Simulation summary

compound, case, method, remark, result
amorphous In-Zn-O with In:Zn = 1:2, "Zn atom (bonded to 5 O; to 4 O without the defect; 2.56 Å from the defect) at an O vacancy holding one H (charge +1; as H on metal; the missing O was bonded to 2 In and 2 Zn; nearest metals Zn at 1.9 Å, In at 2.3 Å, Zn at 2.6 Å, In at 2.7 Å and Zn at 3.1 Å)", DFT-r2SCAN, such values missed their lab check; a learned potential made the glass, quadrupole coupling C_Q of ⁶⁷Zn -24.5 MHz; field-gradient asymmetry η 0.83
amorphous Ga-Zn-O with Ga:Zn = 1:5, "Zn atom (bonded to 4 O; 3.63 Å from the defect) at an O vacancy holding one H (charge +1; as H on metal; the missing O was bonded to 1 Ga and 2 Zn; nearest metals Zn at 1.7 Å, Zn at 1.8 Å, Ga at 2.9 Å, Zn at 3.0 Å and Zn at 3.5 Å)", LAK on r²SCAN geometries, such values missed their lab check; a learned potential made the glass, quadrupole coupling C_Q of ⁶⁷Zn -25.2 MHz
amorphous Ga-Zn-O with Ga:Zn = 1:2, "Zn atom (bonded to 4 O at 1.92 to 2.03 Å), defect-free, quenched sample 6", DFT-r2SCAN, such values missed their lab check; a learned potential made the glass, quadrupole coupling C_Q of ⁶⁷Zn 17.2 MHz; field-gradient asymmetry η 0.64
amorphous In-Zn oxide (In:Zn = 1:5), "Zn atom (bonded to 4 O at 1.99 to 2.09 Å) (the higher in coupling of 2 such), defect-free, quenched sample 6", DFT-r2SCAN, "such values missed their lab check; a learned potential made the glass; the sign means little, as η is near 1", quadrupole coupling C_Q of ⁶⁷Zn -15.8 MHz; field-gradient asymmetry η 0.93
a-In–Ga–Zn–O with cation ratio In:Ga:Zn = 5:1:6, "Zn atom (neighbours O at 1.99, 2.01 and 2.12 Å; H at 1.87 Å; nearest metal Zn at 2.64 Å; 1.87 Å from the defect) at an O vacancy with one H 2.1 Å away (charge -1; as H on metal; the missing O was bonded to 2 In and 2 Zn; the metals nearest to the vacant site are In at 1.4 Å, Zn at 2.2 Å, Zn at 2.6 Å, Zn at 2.7 Å and In at 2.7 Å)", LAK on r²SCAN geometries, "such values missed their lab check; a learned potential made the glass; the structure isn't a minimum in HSE06; it may ionize in a larger cell; metals trap two of the electrons, and in HSE06 such forms are almost never as stable as charge +1", quadrupole coupling C_Q of ⁶⁷Zn -18.3 MHz; field-gradient asymmetry η 0.38
amorphous Ga-Zn-O with Ga:Zn = 2:1, "Zn atom (bonded to 5 O; to 4 O without the defect; 2.58 Å from the defect) at interstitial H (charge +1; as a hydroxyl; nearest metals Ga at 2.3 Å, Zn at 2.6 Å, Zn at 2.6 Å, Ga at 3.1 Å and Zn at 3.1 Å)", DFT-r2SCAN, such values missed their lab check; a learned potential made the glass, quadrupole coupling C_Q of ⁶⁷Zn 19.8 MHz; field-gradient asymmetry η 0.57
amorphous In-Ga-Zn oxide (In:Ga:Zn = 3:1:1), "Zn atom (bonded to 4 O; 3.77 Å from the defect) at an O vacancy holding one H (charge +1; as H on metal; the missing O was bonded to 2 In and 1 Ga; nearest metals Ga at 1.8 Å, In at 2.1 Å, In at 2.6 Å, In at 3.2 Å and In at 3.7 Å)", LAK on r²SCAN geometries, such values missed their lab check; a learned potential made the glass, quadrupole coupling C_Q of ⁶⁷Zn 32.8 MHz
amorphous In-Ga-Zn oxide (In:Ga:Zn = 2:1:3), "Zn atom (bonded to 4 O; 3.18 Å from the defect) at interstitial H (charge -1; as a hydroxyl; nearest metals Zn at 2.5 Å, Zn at 2.5 Å, In at 2.7 Å, Ga at 2.7 Å and Zn at 3.2 Å)", LAK on r²SCAN geometries, "such values missed their lab check; a learned potential made the glass; it may ionize in a larger cell; metals trap two of the electrons, and in HSE06 such forms are almost never as stable as charge +1", quadrupole coupling C_Q of ⁶⁷Zn 23.7 MHz